{"formula": "MgPtAuIn intermetallic", "sg": "F-43m, cubic", "xc": "r²SCAN", "elastic tensor component C11 [GPa]": 134, "elastic tensor component C12 [GPa]": 122, "elastic tensor component C44 [GPa]": 59.1}
{"formula": "cobalt sulfide CoS", "sg": "C2/m, monoclinic", "xc": "r²SCAN+rVV10", "Co 3d partial density of states at the Fermi level per eV per Co atom": 0.66, "S 3p partial density of states at the Fermi level per eV per S atom": 0.18}
{"formula": "Cu2Ge2As3P", "sg": "C2, monoclinic", "xc": "r²SCAN", "normalized first moment of the occupied As 4s projected density of states about E_F [eV]": -10.96, "n(As 4p) per atom summed over filled states": 3.6, "normalized first moment of the occupied As 4p projected density of states about E_F [eV]": -3.16, "n(P 3p) per atom summed over filled states": 3.8, "normalized first moment of the occupied P 3p projected density of states about E_F [eV]": -3.47}
{"formula": "C8H6CrO4", "sg": "P-1", "xc": "r²SCAN+rVV10", "theoretical direct band gap [eV]": 3.14}
{"formula": "LiPdCd2 intermetallic", "sg": "Fm-3m, cubic", "xc": "r²SCAN", "n(Pd 4d) per atom summed over filled states": 9.6, "normalized first moment of the occupied Pd 4d projected density of states about E_F [eV]": -2.89, "n(Cd 4d) per atom summed over filled states": 10, "normalized first moment of the occupied Cd 4d projected density of states about E_F [eV]": -9.07}
{"formula": "MnTe2S6", "sg": "C2/m, monoclinic", "xc": "r²SCAN+rVV10", "elastic tensor component C46 [GPa]": 0.7}
{"formula": "CuSnSeF", "sg": "P4/nmm, tetragonal", "xc": "r²SCAN", "electron effective mass m* [mₑ]": 0.30}
{"formula": "(H3O)VF6", "sg": "P-1, triclinic", "xc": "HSE06", "theoretical electronic band gap [eV]": 5.03}
{"formula": "nickel gallium arsenide Ni8GaAs2", "sg": "Immm, orthorhombic", "xc": "r²SCAN", "width of the hyperbolic frequency range [eV]": 0.00, "average interband ε₂ between 800 and 2500 nm": 51}
{"formula": "aluminum tantalum oxide AlTaO4", "sg": "C2/m, monoclinic", "xc": "GW (G0W0 from r²SCAN)", "theoretical electronic band gap [eV]": 6.74}
{"formula": "cesium calcium lead iodide Cs3Ca2PbI9", "sg": "P-3m1, trigonal", "xc": "r²SCAN+rVV10", "principal EFG component V_zz at the Ca site [×10²¹ V/m²]": 0.029, "quadrupole asymmetry parameter for calcium": 0.00, "Ca quadrupolar coupling constant C_Q (absolute value) [MHz]": 0.029, "Ca NQR frequency ν_NQR (highest line) [MHz]": 0.006, "principal EFG component V_zz at the Pb site [×10²¹ V/m²]": -0.23, "quadrupole asymmetry parameter for lead": 0.00}
{"formula": "Sr6In2NF", "sg": "Fm-3m", "xc": "r²SCAN+rVV10", "In quadrupolar coupling constant C_Q (absolute value) [MHz]": 113, "In NQR frequency ν_NQR (highest line) [MHz]": 18.8, "principal EFG component V_zz at the N site [×10²¹ V/m²]": -0.42, "quadrupole asymmetry parameter for nitrogen": 0.00, "N quadrupolar coupling constant C_Q (absolute value) [MHz]": 0.209, "N NQR frequency ν_NQR (highest line) [MHz]": 0.157}
{"formula": "NiGa2Al6", "sg": "P-62m", "xc": "r²SCAN", "width of the hyperbolic frequency range [eV]": 0.00, "average interband ε₂ between 800 and 2500 nm": 49}
{"formula": "manganese nickel silicide Mn2Ni5Si", "sg": "Pbam, orthorhombic", "xc": "r²SCAN", "E_f [eV per atom]": -0.35}
{"formula": "Ag4CuF6", "sg": "P4/mnc", "xc": "r²SCAN", "nearest-neighbour Cu–F distance [Å]": 1.86, "nearest-neighbour Ag–F distance [Å]": 2.45}
{"formula": "Ca2NiO3Br", "sg": "P4/nmm, tetragonal", "xc": "r²SCAN+U+rVV10", "ħω_p [eV]": 1.22, "rms Fermi velocity ⟨v_F²⟩^(1/2) [×10⁵ m/s]": 2.34, "resistivity–mean free path product (ρλ) [×10⁻¹⁶ Ω m²]": 87.8, "min. plasma freq. [eV]": 0.28, "maximum plasma frequency [eV]": 1.48, "ρλ product along the best axis [×10⁻¹⁶ Ω m²]": 60.5}
{"formula": "Mn2Pd4SnSb", "sg": "R-3m", "xc": "r²SCAN", "elastic tensor component C11 [GPa]": 197, "elastic tensor component C12 [GPa]": 109, "elastic tensor component C13 [GPa]": 89.8, "elastic tensor component C33 [GPa]": 214, "elastic tensor component C44 [GPa]": 24.8, "elastic tensor component C14 [GPa]": -26.9}
{"formula": "SrAg2Ga2 intermetallic", "sg": "P4/nmm, tetragonal", "xc": "r²SCAN", "Sr 4d partial density of states at the Fermi level per eV per Sr atom": 0.55, "Ag 4d partial density of states at the Fermi level per eV per Ag atom": 0.075, "Ga 4s partial density of states at the Fermi level per eV per Ga atom": 0.052, "Ga 4p partial density of states at the Fermi level per eV per Ga atom": 0.66}
{"formula": "BaSr2Pd9 intermetallic", "sg": "R-3m, rhombohedral", "xc": "r²SCAN", "mean Bader basin volume V_Bader of Ba [Å3]": 23.4, "mean Bader basin volume V_Bader of Sr [Å3]": 17.6, "mean Bader basin volume V_Bader of Pd [Å3]": 19.7}
{"formula": "titanium manganese ruthenium silicide Ti3Mn2RuSi3", "sg": "Amm2, orthorhombic", "xc": "r²SCAN", "net magnetic moment μ [μ_B/atom]": 0.03}
{"formula": "yttrium copper arsenide YCuAs2", "sg": "P4/nmm, tetragonal", "xc": "r²SCAN", "nearest-neighbour Cu–As distance [Å]": 2.49, "As–As nearest-neighbor distance [Å]": 2.75, "nearest-neighbour Y–As distance [Å]": 2.94}
{"formula": "Co2RuInC", "sg": "P4/mmm", "xc": "r²SCAN", "n(In 5p) per atom summed over filled states": 2.2, "normalized first moment of the occupied In 5p projected density of states about E_F [eV]": -3.98, "n(C 2p) per atom summed over filled states": 3.4, "normalized first moment of the occupied C 2p projected density of states about E_F [eV]": -5.72}
{"formula": "barium zinc iodide Ba2Zn2I", "sg": "R-3m, rhombohedral", "xc": "r²SCAN+rVV10", "reflectance at 450 nm [%]": 20, "reflectance at 550 nm [%]": 44, "reflectance at 633 nm [%]": 44, "reflectance at 650 nm [%]": 46}
{"formula": "CaSn(OH)2Br2", "sg": "P3m1, trigonal", "xc": "r²SCAN", "electron effective mass m* [mₑ]": 0.49}